Within EAM (force field), AgPb3 in I4/mmm (biaxially strained by -0.75% in the (100) plane) is found to have a strain energy of 0.206 meV atom⁻¹ and an average of the two in-plane principal stresses (tension taken as positive) of -0.172 GPa.